Simulation summary

crystal & case & method & remark & quadrupole coupling C_Q of ¹⁷O [MHz] & field-gradient asymmetry η \\
\hline
a-InGaZnO4 (cooling rate 270 K/ps) & O atom (bonded to 3 In and 1 Zn; 3.98 Å from the defect) at interstitial H (charge +1; as a hydroxyl; nearest metals Zn at 2.5 Å, Ga at 2.6 Å, In at 2.6 Å, Zn at 2.9 Å and In at 3.1 Å) & DFT (r2SCAN) & such values missed their lab check; a learned potential made the glass & 2.60 & 0.28 \\